Calculated properties

r2SCAN+SOC gives CsRb$_{2}$BO$_{3}$ (Pmmn) a valence-band spin splitting of 0.00 meV, an α (VB spin splitting) of 0.00 eV Å, a CB spin splitting of 0.00 meV and a conduction band spin splitting parameter α$_{c}$ of 0.00 eV Å.